Task: estimate the ωB97X-D3(BJ) result for the gas-phase protolysis Ti(CH3O)F3 + CH3OH → Ti(CH3O)2F2 + HF.
Answer: ΔS of reaction at 1 bar and 298 K -3.0 J/(mol K) and ΔZPE of reaction -7.2 kJ/mol

Q: What does ωB97X-D3(BJ) give for the gas-phase conversion of WO(OH)2F2 to WO(OH)3F via protonolysis by H2O with release of HF?
A: The ΔS of reaction at 1 bar and 298 K is -14.7 J/(mol K) and the ΔZPE of reaction is -2.0 kJ/mol.

Q: What does ωB97X-D3(BJ) give for the gas-phase ligand exchange Pt(MeCp)(CH3)3 + SiH3N(CH3)2 → Pt(N(CH3)2)(MeCp)(CH3)2 + SiH3CH3?
A: The ΔS of reaction at 1 bar and 298 K is -40.5 J/(mol K).

Task: estimate the ωB97X-D3(BJ) result for the reaction of SiI$_{2}$(CH$_{3}$)$_{2}$ with HI to form SiI$_{3}$CH$_{3}$ and CH$_{4}$ in the gas phase.
Answer: ΔS of reaction at 1 bar and 298 K -12.6 J/(mol K) and ΔZPE of reaction 8.5 kJ/mol